We ran r2SCAN+U on Ba4Mn2O7 [Cmce, orthorhombic] and found that its Ba-site V_zz is 8.75 ×10²¹ V/m², its Ba quadrupolar asymmetry parameter η_Q is 0.72, its Ba NQCC (absolute value) is 49.9 MHz, its highest nuclear quadrupole resonance frequency of barium is 27.0 MHz, its Mn-site V_zz is -2.63 ×10²¹ V/m² and its Mn quadrupolar asymmetry parameter η_Q is 0.94.

We ran DFT-r2SCAN on LaRu3Ga2 [P6/mmm] and found that its La-site V_zz is 0.69 ×10²¹ V/m², its La quadrupolar asymmetry parameter η_Q is 0.00, its La NQCC (absolute value) is 3.42 MHz, its highest nuclear quadrupole resonance frequency of lanthanum is 0.733 MHz, its Ru-site V_zz is -6.77 ×10²¹ V/m² and its Ru quadrupolar asymmetry parameter η_Q is 0.07.

We ran r2SCAN+rVV10 on K4MgBr6 [R-3c] and found that its Mg-site V_zz is -0.024 ×10²¹ V/m², its Mg quadrupolar asymmetry parameter η_Q is 0.00, its Mg NQCC (absolute value) is 0.115 MHz, its highest nuclear quadrupole resonance frequency of magnesium is 0.034 MHz, its Br-site V_zz is 9.02 ×10²¹ V/m² and its Br quadrupolar asymmetry parameter η_Q is 0.30.

When AuInSn2 [Cmcm, orthorhombic] is calculated with DFT-r2SCAN, the In-site V_zz is -7.35 ×10²¹ V/m², the In quadrupolar asymmetry parameter η_Q is 0.79, the In NQCC (absolute value) is 137 MHz, the highest nuclear quadrupole resonance frequency of indium is 21.7 MHz, the Sn-site V_zz is 4.68 ×10²¹ V/m² and the Sn quadrupolar asymmetry parameter η_Q is 0.35.